r2SCAN molecular dynamics gives the recoil ejection of SiF from the surface of Si(100)-(2×1), with one Cl on each dimer atom, then modified (Cl replaced by F: 6.8 per nm²) (kick along the outward normal to the group SiF as a whole, which has 3 Si-Si bonds to the surface and whose Si lies 1.51 Å below the highest atom, 1.18 nm² cell at 0 K, one trajectory after a recoil of 8.553 eV) an increase in potential energy at t = 101.88 fs of 6.49 eV and an increase in potential energy at t = 124.66 fs of 6.69 eV.
r2SCAN molecular dynamics gives the recoil ejection of OH from the surface of α-quartz SiO2(10-10) with 7.6 vicinal silanols per nm² (kick along the outward normal to the group OH as a whole, which has 1 O-Si bond to the surface and whose O lies 0.01 Å below the highest atom, 1.31 nm² cell at 0 K, one trajectory after a recoil of 7.778 eV) an increase in potential energy at t = 5.97 fs of 1.74 eV, an increase in potential energy at t = 13.09 fs of 3.77 eV, an increase in potential energy at t = 21.87 fs of 5.25 eV, an increase in potential energy at t = 33.87 fs of 6.02 eV, an increase in potential energy at t = 48.87 fs of 6.57 eV and an increase in potential energy at t = 66.87 fs of 6.81 eV.
r2SCAN molecular dynamics gives one impact of a neutral 8 eV He atom on bare W(100) (incident along the normal, on a line that passes 0.55 Å from W at the top and 1.49 Å from W 1.5 Å below the top, slab at 0 K, depths below the host's highest atom, negative above it) (remark: one trajectory, not a mean) an increase in potential energy at t = 20.4 fs of 0.93 eV, an increase in potential energy at t = 24 fs of 0.49 eV, an increase in potential energy at t = 27.4 fs of 0.23 eV, an increase in potential energy at t = 30.9 fs of 0.13 eV, an increase in potential energy at t = 34.3 fs of 0.11 eV and an increase in potential energy at t = 76.1 fs of 0.36 eV.
r2SCAN molecular dynamics predicts that one impact of a neutral 4 eV Xe atom on Pt(111) without adsorbates (impact at 45° to the surface normal on a slab at 0 K, incoming line at perpendicular distances of 0.44 and 1.89 Å from two uppermost Pt atoms, depth positive below the highest host atom and negative above) (remark: one trajectory, not a mean) has an increase in potential energy at t = 1.3 fs of -0.07 eV, an increase in potential energy at t = 27.2 fs of -0.11 eV, an increase in potential energy at t = 53.6 fs of -0.12 eV, an increase in potential energy at t = 80.1 fs of -0.01 eV, an increase in potential energy at t = 107.5 fs of 0.57 eV and an increase in potential energy at t = 137.4 fs of 1.30 eV.